Computed values

r2SCAN+rVV10 run on K4AuOBr (Cmcm), 197Au Mössbauer spectrum finished: QS(Au) = -0.04 mm/s, Au-site V_zz = -0.38 ×10²¹ V/m², quadrupole asymmetry parameter for gold = 0.26
r2SCAN run on IrMg2BiO8 (Cmmm, No. 65), iridium-193 Mössbauer spectra finished: QS(Ir) = 2.97 mm/s, Ir-site V_zz = 19.1 ×10²¹ V/m², quadrupole asymmetry parameter for iridium = 0.17
r2SCAN run on Ca2AuGe (P4/mmm), 197Au Mössbauer spectrum finished: QS(Au) = -0.45 mm/s, Au-site V_zz = -4.23 ×10²¹ V/m², quadrupole asymmetry parameter for gold = 0.00
r2SCAN run on InAuAg2 (I4/mmm, No. 139), gold-197 Mössbauer spectra finished: QS(Au) = -1.09 mm/s, Au-site V_zz = -10.3 ×10²¹ V/m², quadrupole asymmetry parameter for gold = 0.02
r2SCAN run on IrPd4Zn5 (P4/mmm), 193Ir Mössbauer spectrum finished: QS(Ir) = 0.64 mm/s, Ir-site V_zz = 4.18 ×10²¹ V/m², quadrupole asymmetry parameter for iridium = 0.00
r2SCAN run on Sn4Au2Pd (C2/m, No. 12), gold-197 Mössbauer spectra finished: QS(Au) = -1.31 mm/s, Au-site V_zz = -11.8 ×10²¹ V/m², quadrupole asymmetry parameter for gold = 0.53
r2SCAN run on Ir2RhTa (P4/mmm, No. 123), iridium-193 Mössbauer spectra finished: QS(Ir) = 0.73 mm/s, Ir-site V_zz = 4.47 ×10²¹ V/m², quadrupole asymmetry parameter for iridium = 0.63
r2SCAN+rVV10 run on Nb2AuTe4 (P3m1, No. 156), gold-197 Mössbauer spectra finished: QS(Au) = -1.84 mm/s, Au-site V_zz = -17.4 ×10²¹ V/m², quadrupole asymmetry parameter for gold = 0.00
r2SCAN run on Ba6PdAu (R-3), 197Au Mössbauer spectrum finished: QS(Au) = 0.24 mm/s, Au-site V_zz = 2.30 ×10²¹ V/m², quadrupole asymmetry parameter for gold = 0.00
r2SCAN run on Cr4AlAuS8 (F-43m, No. 216), gold-197 Mössbauer spectra finished: QS(Au) = 0.08 mm/s, Au-site V_zz = 0.71 ×10²¹ V/m², quadrupole asymmetry parameter for gold = 0.00
r2SCAN run on IrSr2K3O6 (C2/m, No. 12), iridium-193 Mössbauer spectra finished: QS(Ir) = 3.23 mm/s, Ir-site V_zz = 21.0 ×10²¹ V/m², quadrupole asymmetry parameter for iridium = 0.07
r2SCAN run on Bi2AuRh (P-3m1, No. 164), gold-197 Mössbauer spectra finished: QS(Au) = -2.36 mm/s, Au-site V_zz = -22.3 ×10²¹ V/m², quadrupole asymmetry parameter for gold = 0.00
r2SCAN run on GaIrNiTa (I-4m2, No. 119), iridium-193 Mössbauer spectra finished: QS(Ir) = -0.71 mm/s, Ir-site V_zz = -4.63 ×10²¹ V/m², quadrupole asymmetry parameter for iridium = 0.00
r2SCAN run on Ir2Y3Si3 (Cmcm, No. 63), iridium-193 Mössbauer spectra finished: QS(Ir) = 2.33 mm/s, Ir-site V_zz = 14.0 ×10²¹ V/m², quadrupole asymmetry parameter for iridium = 0.70
r2SCAN run on Ag4Au2Sn3 (C2/m), 197Au Mössbauer spectrum finished: QS(Au) = 1.34 mm/s, Au-site V_zz = 12.7 ×10²¹ V/m², quadrupole asymmetry parameter for gold = 0.05
r2SCAN run on ScPtAu2 (I4/mmm), 197Au Mössbauer spectrum finished: QS(Au) = -0.55 mm/s, Au-site V_zz = -5.19 ×10²¹ V/m², quadrupole asymmetry parameter for gold = 0.00
r2SCAN run on Al4IrNi2Co (R-3m, No. 166), iridium-193 Mössbauer spectra finished: QS(Ir) = 0.23 mm/s, Ir-site V_zz = 1.49 ×10²¹ V/m², quadrupole asymmetry parameter for iridium = 0.00
r2SCAN run on Zn6AuCu5 (Cmmm, No. 65), gold-197 Mössbauer spectra finished: QS(Au) = 0.53 mm/s, Au-site V_zz = 4.85 ×10²¹ V/m², quadrupole asymmetry parameter for gold = 0.47
r2SCAN run on La3Au2In4 (C2/m), 197Au Mössbauer spectrum finished: QS(Au) = 4.02 mm/s, Au-site V_zz = 37.7 ×10²¹ V/m², quadrupole asymmetry parameter for gold = 0.17
r2SCAN run on IrRuKO6 (P312, No. 149), iridium-193 Mössbauer spectra finished: QS(Ir) = 2.39 mm/s, Ir-site V_zz = 15.5 ×10²¹ V/m², quadrupole asymmetry parameter for iridium = 0.00
r2SCAN+rVV10 run on Au3Cs8Br4Cl (R-3m, No. 166), gold-197 Mössbauer spectra finished: QS(Au) = -0.05 mm/s, Au-site V_zz = -0.42 ×10²¹ V/m², quadrupole asymmetry parameter for gold = 0.84
r2SCAN run on AuGa (Pnma), 197Au Mössbauer spectrum finished: QS(Au) = -1.09 mm/s, Au-site V_zz = -9.45 ×10²¹ V/m², quadrupole asymmetry parameter for gold = 0.75
r2SCAN run on Zn6PtIr2 (P6/mmm, No. 191), iridium-193 Mössbauer spectra finished: QS(Ir) = -4.37 mm/s, Ir-site V_zz = -28.3 ×10²¹ V/m², quadrupole asymmetry parameter for iridium = 0.00
r2SCAN+rVV10 run on AuRbS (Cmcm, No. 63), gold-197 Mössbauer spectra finished: QS(Au) = -5.83 mm/s, Au-site V_zz = -55.0 ×10²¹ V/m², quadrupole asymmetry parameter for gold = 0.07
r2SCAN run on Ga3IrRhNiTi3 (P-6, No. 174), iridium-193 Mössbauer spectra finished: QS(Ir) = 3.80 mm/s, Ir-site V_zz = 24.6 ×10²¹ V/m², quadrupole asymmetry parameter for iridium = 0.00
r2SCAN run on GaAuLa2 (P4/mmm, No. 123), gold-197 Mössbauer spectra finished: QS(Au) = 0.14 mm/s, Au-site V_zz = 1.29 ×10²¹ V/m², quadrupole asymmetry parameter for gold = 0.00
r2SCAN run on Sr2Ir2Si2B (C2/m), 193Ir Mössbauer spectrum finished: QS(Ir) = 1.00 mm/s, Ir-site V_zz = 6.43 ×10²¹ V/m², quadrupole asymmetry parameter for iridium = 0.19
r2SCAN+rVV10 run on AuRb3Te2 (R-3c, No. 167), gold-197 Mössbauer spectra finished: QS(Au) = -5.38 mm/s, Au-site V_zz = -50.7 ×10²¹ V/m², quadrupole asymmetry parameter for gold = 0.00
r2SCAN run on AuPdMg3 (Cmcm, No. 63), gold-197 Mössbauer spectra finished: QS(Au) = -0.50 mm/s, Au-site V_zz = -4.70 ×10²¹ V/m², quadrupole asymmetry parameter for gold = 0.06
r2SCAN+rVV10 run on ScAuSrTe3 (P2_1/m, No. 11), gold-197 Mössbauer spectra finished: QS(Au) = 0.89 mm/s, Au-site V_zz = 7.71 ×10²¹ V/m², quadrupole asymmetry parameter for gold = 0.73
r2SCAN+rVV10 run on Bi3Au2 (C2/c, No. 15), gold-197 Mössbauer spectra finished: QS(Au) = -0.16 mm/s, Au-site V_zz = -1.36 ×10²¹ V/m², quadrupole asymmetry parameter for gold = 0.75
r2SCAN run on CaTaIr2Al (I-4m2), 193Ir Mössbauer spectrum finished: QS(Ir) = -3.88 mm/s, Ir-site V_zz = -24.1 ×10²¹ V/m², quadrupole asymmetry parameter for iridium = 0.51